Computed values

TaFeRhZn (110) surface (F-43m), 4.2 Å film by PBEsol+DMFT => maximum dynamically screened moment of a d shell in the paramagnetic state 1.255 Bohr magnetons, maximum equal-time d-shell moment 2.087 Bohr magnetons, quasiparticle mass enhancement 1/Z 2.437
SnB<sub>2</sub>O<sub>3</sub>F<sub>2</sub> (P31m), Ge substitutional on Sn (Ge<sub>Sn</sub>), 1 in 8 by GGA-PBEsol (remark: doubtful: it includes the strain energy of another functional's geometry) => energy of substitution 0.67 eV
Ti<sub>3</sub>TaCoAl<sub>5</sub> (P4mm) by GGA-PBEsol => stiffness matrix element C33 204.9 GPa, stiffness matrix element C44 123.1 GPa, Poisson's ratio (Hill) 0.247, v<sub>L</sub> (polycrystal) 6.622 km/s, transverse sound velocity v<sub>t</sub> of the polycrystalline aggregate 3.838 km/s, Θ<sub>D</sub> (elastic) 514.5 K
Sc<sub>3</sub>Ti<sub>5</sub>N<sub>8</sub> (R-3m), neutral vacancy on the N sublattice (V<sub>N</sub>) (next to 3 Sc and 3 Ti), 32-atom cell by r²SCAN => D(E) averaged from about 0.4 eV below to about 0.4 eV above E<sub>F</sub> 0.362 states/eV per atom
Ru<sub>5</sub>Pt<sub>7</sub> (Cm), neutral vacancy on the Pt sublattice (V<sub>Pt</sub>) (site 1 of 7), 36-atom cell by HSE12 => D(E) averaged from about 0.4 eV below to about 0.4 eV above E<sub>F</sub> 0.620 states/eV per atom
LiBaAlF<sub>6</sub> (11-20) surface (P312), 10.3 Å film by GGA-PBEsol => conduction band minimum below the vacuum level 1.73 eV
MgY<sub>2</sub>Sn<sub>9</sub> (P4/mmm), Ti substitutional on Y (Ti<sub>Y</sub>), 1 in 4 by AM05 => D(E) averaged from about 0.4 eV below to about 0.4 eV above E<sub>F</sub> 0.546 states/eV per atom
Nb<sub>3</sub>Ni (Pm-3n) by r²SCAN => crystallographic density D<sub>x</sub> 8.599 g/cm³, mean NN distance 2.610 Å, cell parameter a 5.070 Å, mean bond length at the Nb site for 14-fold coordination 2.946 Å
Sn2Ge4SeTe5 (Pm), neutral Te-on-Ge antisite (next to 1 Se and 5 Te), 48-atom cell, from the pure elements by SCAN (remark: doubtful: it includes the strain energy of another functional's geometry) => formation energy E<sub>f</sub> 1.03 eV
In<sub>5</sub>AlP<sub>4</sub>Sb<sub>2</sub> (P1), Ge substitutional on In (Ge<sub>In</sub>) (site 1 of 5), 1 in 20 by r²SCAN => cell parameter a 4.290 Å, b-axis length 7.401 Å, lattice constant c 11.28 Å, mean dopant-site bond length (CN = 4) 2.498 Å, relative change in volume per atom -0.260 %
bcc wolfram by r²SCAN+D3(BJ)-ATM+SOC => D(E) averaged from about 0.4 eV below to about 0.4 eV above E<sub>F</sub> 0.384 states/eV per atom
NiAuBi<sub>3</sub> (P2<sub>1</sub>/m) by MACE-MPA-0 (machine-learned potential) => Hill-averaged shear modulus G<sub>H</sub> 14.58 GPa, polycrystalline Young's modulus (Hill) 39.63 GPa, Poisson's ratio (Hill) 0.359, v<sub>L</sub> (polycrystal) 2.408 km/s, transverse sound velocity v<sub>t</sub> of the polycrystalline aggregate 1.129 km/s, Θ<sub>D</sub> (elastic) 128.4 K
CuHg<sub>2</sub>GaSe<sub>4</sub> (I-4), Ni substitutional on Ga (Ni<sub>Ga</sub>), 1 in 5 by r²SCAN => cell parameter a 5.916 Å, lattice constant c 11.50 Å, mean dopant-site bond length (CN = 4) 2.349 Å, relative change in volume per atom -0.870 %
HfGaAl (P4/nmm) by HSE => D(E) averaged from about 0.2 eV below to about 0.2 eV above E<sub>F</sub> 0.325 states/eV per atom
Ti2ZnN (Cmcm), (001) surface, 8.3 Å film by r²SCAN => mean NN distance 2.159 Å, height difference between the highest and lowest nuclei in the film 6.443 Å, shortest interatomic distance 2.030 Å
In2GaAl5N8 (Cm), Ge substituting for In (site 1 of 2), 1 in 4 by r²SCAN+D3(BJ)-ATM => computed largest gap near E<sub>F</sub> 2.425 eV, computed HOMO-LUMO gap 0.000 eV
LaYPS (11-20) surface (R3m), 10.1 Å film by MS-B86bl (remark: doubtful: the run may have ended in a false, metastable or unconverged electronic or spin state) => D(E) averaged from about 0.2 eV below to about 0.2 eV above E<sub>F</sub> 0.375 states/eV per atom
HfNi<sub>4</sub>Si<sub>2</sub> (P4<sub>2</sub>/mnm), neutral Hf-on-Ni antisite (Hf<sub>Ni</sub>), 28-atom cell, from the pure elements by AM05 (remark: doubtful: it includes the strain energy of another functional's geometry) => formation energy E<sub>f</sub> 0.94 eV
ZrAu<sub>3</sub> (100) surface (Pmmn), 7.2 Å film by GGA-PBEsol => vacuum work function 4.62 eV
cubic indium mononitride, P substitutional on N (P<sub>N</sub>), 1 in 16 by vdW-DF2 => energy of substitution 0.19 eV
CeCr<sub>2</sub>CSi<sub>2</sub> (P4/mmm), neutral vacancy on the Cr sublattice (V<sub>Cr</sub>), 24-atom cell by DFT-LDA => D(E) averaged from about 0.4 eV below to about 0.4 eV above E<sub>F</sub> 1.126 states/eV per atom
Al<sub>2</sub>BAs<sub>3</sub> (010) surface (Imm2), 11.4 Å film by LAK => conduction band minimum below the vacuum level 3.88 eV
Ca<sub>4</sub>Ag<sub>16</sub>Bi<sub>3</sub>Sb (P-43m) by GGA-PBEsol => transverse sound velocity v<sub>t</sub> of the polycrystalline aggregate 1.766 km/s, Θ<sub>D</sub> (elastic) 215.5 K
Sr<sub>3</sub>IrN<sub>3</sub> (0001) surface (P6<sub>3</sub>/m), 10.5 Å film by r²SCAN => ionization potential (IP) 2.84 eV
Y<sub>3</sub>PtAuAgIn<sub>3</sub> (P3), neutral interstitial H (H<sub>i</sub>), 27-atom cell by optPBE-vdW => D(E) averaged from about 0.4 eV below to about 0.4 eV above E<sub>F</sub> 0.394 states/eV per atom
laitakarite (Bi<sub>4</sub>Se<sub>3</sub>), Fe substitutional on Bi (Fe<sub>Bi</sub>) (3-fold site), 25% Fe by r²SCAN+rVV10 (remark: doubtful: the moment doesn't fit the electron count, so bands are partly filled on this k-mesh) => M<sub>tot</sub> per cell 3.15 Bohr magnetons, maximum site-projected spin moment 3.233 Bohr magnetons
AlB2-type BaGa<sub>2</sub> (11-20) surface (P6/mmm), 8.7 Å film by TM (remark: doubtful: it includes the strain energy of another functional's geometry) => surface energy σ 0.93 J/m2
Hf<sub>3</sub>ZrO (P1), N substitutional on O (N<sub>O</sub>) (next to 5 Hf and 1 Zr), 1 in 6 by GAM (remark: doubtful: it includes the strain energy of another functional's geometry) => energy of substitution 1.86 eV
Y<sub>2</sub>Ir<sub>3</sub>Ga (R-3m), neutral Ga-on-Ir antisite (Ga<sub>Ir</sub>), 24-atom cell by GGA-PBEsol (remark: doubtful: the average over energy may be far from the value at the Fermi level itself, and can even change the other way) => D(E) averaged from about 0.4 eV below to about 0.4 eV above E<sub>F</sub> 0.570 states/eV per atom
cubic potassium metatantalate, neutral O self-interstitial (O<sub>i</sub>), 40-atom cell, from the pure elements by GGA-PBEsol => formation energy E<sub>f</sub> 1.78 eV
PdIrTe<sub>3</sub> (Cmc2<sub>1</sub>) by PET-OMat-S (machine-learned potential) => ΔH<sub>f</sub> -0.31 eV atom⁻¹
Y4ZnSe3 (I4/mmm), neutral Y vacancy (next to 5 Se and 1 Zn), 32-atom cell, from the pure elements by r²SCAN+SOC => formation energy E<sub>f</sub> 2.18 eV